Calculated properties

K₅SiO₄(OH) (C2/m) by HSE06 → theoretical least direct gap 4.84 eV, theoretical band gap with spin-orbit coupling 4.77 eV
Na₂ThTe₃ (C2/m) by r2SCAN+rVV10 → hole mass (at 7° from the normal to the ab plane) 0.86 m_e, hole mass (at 7° from a) 1.8 m_e, hole mass (along b) 2.4 m_e
HfTiCN (R3m) by r2SCAN → reflectance (450 nm) 30 %, reflectance (550 nm) 22 %, reflectance (633 nm) 26 %, reflectance (650 nm) 29 %
Ti₃TaNb₄ (Immm) by r2SCAN → plasma frequency 5.19 eV, rms Fermi velocity 3.68 ×10⁵ m/s, resistivity times mean free path 7.11 ×10⁻¹⁶ Ω m², lowest plasma frequency 4.13 eV, highest plasma frequency 5.68 eV, resistivity times mean free path along best axis 5.88 ×10⁻¹⁶ Ω m²